Computed values

Task: estimate the transition-state theory on r²SCAN+rVV10 result for the reaction [C2H3O2]* + Ti(NMe2)4 → NMe2* + [C2H3O2]Ti(NMe2)3 (Ti(NMe2)4 = tetrakis(dimethylamido)titanium) at a full inhibitor layer of acetic acid (bound by AcOH + OH* → C2H3O2* + H2O; 3.4 per nm²), less one molecule per cell, on amorphous SiO2 surface with an OH density of 4.1 nm⁻² (1.45 nm² slab cell, gas phase at 10 Pa) (remark: not checked against measurements; an unconfirmed saddle; one patch of a glass that a learned potential made; the slab has a lower form; with estimated vibrations).
Answer: log10 of the prefactor of the reaction from the adsorbed state in s⁻¹ (250 °C) 8.4 and log10 of the rate constant of the reaction from the adsorbed state in s⁻¹ (250 °C) 1.4